BaSrMgBi2 (Cmc21)
functional: r2SCAN+SOC
magnitude of the valence-band spin splitting: 39 meV
valence-band spin-splitting strength αv: 0.92 eV Å
spin splitting ΔCB: 5 meV
conduction-band spin-splitting coefficient α: 0.38 eV Å